DFT results

hexagonal NiSb (10-10)/orthorhombic NiSi (011) stack | r2SCAN+rVV10 | work of separation: 2.36 J/m² | shortest distance across: 2.29 Å | contact potential: -0.0424 eV
Pt (111) deposited on BaO (110) | r2SCAN+rVV10 | spacing: 2.39 Å
cubic GaP (110)/cubic Si (110) heterostructure, coincidence cell 2 | r2SCAN+rVV10 with HSE06 band edges | valence offset (film less substrate): -0.419 eV | conduction offset (film less substrate): 0.678 eV; vs measured: the interface of Si with GaP: valence band offset = 0.8 eV (Si's edge is the higher, no intralayer), conduction band offset = 0.33 eV (GaP's edge is the higher, (110) face, amorphous or crystalline Si on GaP(110), photoemission)
marcasite-type NiSb2 (010)/orthorhombic BaCu2Se2 (001) stack | r2SCAN+rVV10 (remark: this method failed a lab check: work of separation) | work of separation: 1.17 J/m²
IrSc/amorphous SiO2 interface | r2SCAN with HSE06 band edges (remark: a learned potential made the glass; doubtful) | hole barrier: 5.89 eV
monoclinic Cu2SiS3 (010) with a tetragonal Sn (100) overlayer | r2SCAN+rVV10 with HSE06 band edges (remark: this method failed a lab check: a barrier's change between two metals on one substrate) | electron barrier: 1.58 eV | hole barrier: 0.925 eV
tetragonal FeF2 (101)/grossite CaAl4O7 (100) heterostructure | r2SCAN+rVV10 with HSE06 band edges | valence offset (film less substrate): 2.22 eV | conduction offset (film less substrate): 0.0526 eV
vertical SrFI/PtSSe heterostructure of monolayers | r2SCAN+rVV10 with HSE06 band edges | electron barrier from the lower sheet into the upper: 2.08 eV
trigonal Sb2Te (0001)/fcc Cu (100) stack, coincidence cell 3 | r2SCAN+rVV10 | work of separation: 1.34 J/m² | shortest distance across: 2.47 Å | contact potential: -0.322 eV
Cr (110) deposited on polar orthorhombic hafnia-type HfO2 (100) | r2SCAN+rVV10 (remark: this method failed a lab check: a work of adhesion's change between two substrates) | work of separation: 2.25 J/m² | work of adhesion (at most twice the metal's surface energy): 2.25 J/m² | contact angle: 106 degrees
tetragonal SnO2 (100)/tetragonal Ca4Sb2O (001) heterostructure, coincidence cell 2 | r2SCAN+rVV10 with HSE06 band edges | valence offset (film less substrate): -3.02 eV | conduction offset (film less substrate): -1.53 eV
fcc Au (111)/tetragonal CuAlS2 (101) stack | r2SCAN+rVV10 (remark: this method failed a lab check: work of separation) | work of separation: 1.05 J/m²
GaSb/Zn0.9375Hg0.0625Te interface (substrate: GaSb(110)) | HSE06 with spin–orbit coupling (remark: this method failed a lab check: barrier for electrons) | electron barrier from the first layer into the second: 0.471 eV
Pm-3m NdHg(110) on Fd-3m YPt2(110) | r2SCAN+rVV10 | work of separation: 2.90 J/m² | shortest distance across: 2.72 Å | contact potential: -0.957 eV
CuPd (110) deposited on TiN (110) | r2SCAN+rVV10 | work of separation: 3.29 J/m² | work of adhesion (at most twice the metal's surface energy): 3.29 J/m² | contact angle: 46.8 degrees | spacing: 2.09 Å
Pnnm OsAs2(010) on C2/m Ga4GeO8(20-1) | r2SCAN+rVV10 with HSE06 band edges | valence offset (film less substrate): 3.55 eV | conduction offset (film less substrate): 0.556 eV